Calculated properties

Ga2Al2BP5 (space group No. 160) was studied in PET-OMAD-S (machine-learned potential), where its volume equals 18.5 Å³/atom.

Within PET-OMAD-S (machine-learned potential), antifluorite dimagnesium germanide (space group No. 225) is found to have a volume of 21.4 Å³/atom.

Within PBEsol, Nb2TaRh (space group No. 123) is found to have a volume of 16.6 Å³/atom.

magnesium tin nitride (space group No. 8) was studied in PBEsol, where its volume equals 14.0 Å³/atom.

Tl2CdGeS4 (space group I-42m) was studied in AM05, where its volume equals 24.6 Å³/atom.

TaNi5 (space group Cmmm) was studied in HSE06, where its volume equals 11.5 Å³/atom.

Fr2TlInCl6 (space group No. 225) was studied in r2SCAN, where its volume equals 34.5 Å³/atom.

V4WRu (space group P4/mmm) was studied in PET-OMat-S (machine-learned potential), where its volume equals 13.8 Å³/atom.

Within PBEsol, Nb2Si (space group I4/mcm) is found to have a volume of 16.0 Å³/atom.

Within PBEsol, InBiO2 (space group No. 194) (under biaxial strain of -3.6% in the (11-20) plane) is found to have a volume of 16.1 Å³/atom.

Within BLYP, Li3AgCl4 (space group No. 160) is found to have a volume of 24.5 Å³/atom.

Y2SbO2 (space group No. 139) was studied in OFR2, where its volume equals 19.1 Å³/atom.